Simulation summary

Zn2GeO4 (space group R-3), -2% uniaxial strain along [0001]; r²SCAN+D3(BJ); energy relative to the unstrained cell: 2.790 meV/atom; uniaxial stress, positive in tension: -3.381 GPa
CdHg3PbSe5 (space group Imm2); r2SCAN; density: 6.965 g/cm³; mean distance to the nearest neighbour: 2.707 Å; lattice constant a: 4.439 Å; lattice constant b: 4.440 Å; lattice constant c: 31.84 Å; mean distance from the Pb site to its 4 nearest neighbours: 2.944 Å
monoclinic benzene (C<sub>6</sub>H<sub>6</sub>), at 3 GPa; DSH; computed smallest direct gap: 6.579 eV
Rb2TlLuCl6 (space group P4/mmm); PBEsol; volume: 35 Å³/atom
Cd3Hg2S5 (space group Imm2), -0.75% biaxial strain in the (001) plane; CHGNet 0.3.0+D3(BJ) (machine-learned potential); energy relative to the unstrained cell: 0.281 meV/atom; mean in-plane stress, positive in tension: -0.228 GPa
VTaSi<sub>6</sub>C<sub>8</sub> (space group Pm, monoclinic); LAK; density of states within about 0.4 eV of the Fermi level: 0.171 states/eV per atom; spin polarisation near the Fermi level: 10.18 %; largest spin moment on one atom: 0.917 μB
AgGaS2 (space group P3m1), -3% uniaxial strain along [11-20]; r2SCAN; hole mass (harmonic mean over directions): 0.709 m_e; energy relative to the unstrained cell: -1.521 meV/atom; uniaxial stress, positive in tension: -0.393 GPa
V<sub>3</sub>Ti<sub>3</sub>C<sub>4</sub> (space group P3m1, trigonal); mBEEF; density of states within about 0.2 eV of the Fermi level: 0.447 states/eV per atom; spin polarisation near the Fermi level: 1.27 %; largest spin moment on one atom: 0.952 μB